r²SCAN shifted to the HSE06 gap run on Cs2LiAsO4 (space group Cmc21) finished: onset of direct absorption at 1 per μm = 6.50 eV, computed onset above band gap = 0.68 eV, onset of direct absorption at 10 per μm = 7.05 eV, direct absorption at 589 nm = 0.00 per μm, efficiency of an ideal solar cell 0.5 μm thick by direct absorption = 0.0 %
r²SCAN+rVV10 shifted to the HSE06 gap run on C₄H₅N₉Zn (space group P2₁/c, monoclinic) finished: onset of direct absorption at 1 per μm = 5.68 eV, computed onset above band gap = 0.06 eV, onset of direct absorption at 10 per μm = 6.60 eV, direct absorption at 589 nm = 0.00 per μm, efficiency of an ideal solar cell 0.5 μm thick by direct absorption = 0.0 %